{"compound": "antiperovskite Sr3GeO(001) surface", "space_group": "Pnma, #62", "system": "7.1 Å film", "method": "r2SCAN", "E_vac − E_VBM [eV]": 2.04}
{"compound": "GaAl5P4As2", "space_group": "Cm, #8", "system": "neutral missing arsenic atom (v_{As}) (next to 2 Al and 2 Ga), 36-atom cell", "method": "PBEsol", "calculated largest Eg near the Fermi energy [eV]": 0.623, "calculated occupied-unoccupied gap [eV]": 0.000}
{"compound": "Ca4Ag2ZnGa(11-20) surface", "space_group": "R-3m, #166", "system": "7.7 Å film", "method": "HSE06", "calculated Eg [eV]": 0.00}
{"compound": "Pb3Sn2SeTe4(100) surface", "space_group": "Imm2, #44", "system": "8.9 Å film", "method": "HISS", "calculated lowest direct bandgap [eV]": 1.071}
{"compound": "HfNiGa(10-10) surface", "space_group": "P-62m, #189", "system": "5.9 Å film", "method": "HSE06", "DOS within ~0.2 eV of EF [states/eV per atom]": 0.657}
{"compound": "La3Pd2NiSn3", "space_group": "P31m, #157", "system": "tin-site gallium (Ga_{Sn}), 1 in 9", "method": "r2SCAN", "a [Å]": 7.650, "c-axis lattice parameter [Å]": 4.106, "average distance from the dopant site to its 12 nearest neighbors [Å]": 3.142, "ΔV_atom/V_atom [%]": -1.126}
{"compound": "Sr2Ni2As2N(010) surface", "space_group": "C2/m, #12", "system": "9.9 Å film", "method": "HSE06", "DOS within ~0.2 eV of EF [states/eV per atom]": 0.312}
{"compound": "TaMoNiAl(110) surface", "space_group": "F-43m, #216", "system": "6.5 Å film", "method": "MACE-MPA-0 (machine-learned potential)", "E_surf [J m⁻²]": 1.88}
{"compound": "NbVMn2", "space_group": "P4/mmm, #123", "system": "manganese-site magnesium (Mg_{Mn}), 25% Mg", "method": "HSE06", "DOS within ~0.4 eV of EF [states/eV per atom]": 0.466}
{"compound": "Lu2Pt(010) surface", "space_group": "Pnma, #62", "system": "6.9 Å film", "method": "HSE06", "remark": "doubtful: it includes the strain energy of another functional's geometry", "E_surf [J m⁻²]": 1.28}
{"compound": "In3Ga3S2Te4", "space_group": "Cm, #8", "system": "nanosheet, 2 layers", "method": "HSE06+D3", "calculated Eg [eV]": 1.92}
{"compound": "Sr3Cu2Ge3(001) surface", "space_group": "Cmcm, #63", "system": "7.9 Å film", "method": "HSE06", "DOS within ~0.2 eV of EF [states/eV per atom]": 0.710}
{"compound": "ordered Ge1.5Si1.5N4", "space_group": "R3, #146", "system": "germanium-site gallium (Ga_{Ge}), 1 in 6", "method": "r2SCAN", "substitutional energy [eV]": 0.78}
{"compound": "HfZr2TiN4(11-20) surface", "space_group": "P3m1, #156", "system": "6.2 Å film", "method": "r2SCAN+SOC", "remark": "doubtful: it includes the strain energy of another functional's geometry", "E_surf [J m⁻²]": 2.48}
{"compound": "TaPtCuZn", "space_group": "F-43m, #216", "method": "PET-MAD-S 1.6 (machine-learned potential)", "remark": "without LO-TO splitting", "highest-frequency Γ mode without LO–TO splitting [1/cm]": 174}
{"compound": "Mg4PdAu2(0001) surface", "space_group": "R-3m, #166", "system": "14.6 Å film", "method": "HSEsol", "calculated Eg [eV]": 0.00}
{"compound": "Nb2RhAl3(10-10) surface", "space_group": "P6_3/mmc, #194", "system": "13.5 Å film", "method": "PBEsol+DMFT", "largest screened d-shell local moment in the paramagnetic phase [μB]": 0.142, "maximum equal-time d-shell moment [μB]": 1.773, "quasiparticle mass enhancement 1/Z": 1.105}
{"compound": "TiPd2", "space_group": "I4/mmm, #139", "system": "titanium-site sodium (Na_{Ti}), 1 in 9", "method": "PET-OMAD-S (machine-learned potential)", "substitutional energy [eV]": 2.81}
{"compound": "Sc4SiPS2", "space_group": "I-4m2", "system": "(100) surface, 10.5 Å film", "method": "r2SCAN+rVV10", "remark": "doubtful", "DOS within ~0.2 eV of EF [states/eV per atom]": 0.261}
{"compound": "Sc3TiN4", "space_group": "Cmmm, #65", "system": "neutral missing titanium atom (v_{Ti}), 32-atom cell", "method": "r2SCAN", "average outward displacement of the defect's nearest neighbors [Å]": 0.191, "max. displacement of host atoms [Å]": 0.207}
{"compound": "MgSc2Fe", "space_group": "P4/mmm", "system": "(110) surface, 11.0 Å film", "method": "r2SCAN", "calculated Eg [eV]": 0.00}
{"compound": "V2W", "space_group": "P6_3/mmc, #194", "method": "MACE-MPA-0 (machine-learned potential)", "remark": "without LO-TO splitting", "highest-frequency Γ mode without LO–TO splitting [1/cm]": 262}
{"compound": "CoNi", "space_group": "R-3m", "method": "r2SCAN", "a [Å]": 2.463, "c-axis lattice parameter [Å]": 24.21}
{"compound": "TaCo3", "space_group": "I4/mmm, #139", "system": "cobalt-site palladium (Pd_{Co}) (site 3 of 3), 1 in 24", "method": "r2SCAN", "remark": "doubtful: the cells may be in different spin or electronic states, so their differences needn't come from the stated change", "DOS within ~0.4 eV of EF [states/eV per atom]": 0.774, "cell spin magnetic moment [μB]": 17.3}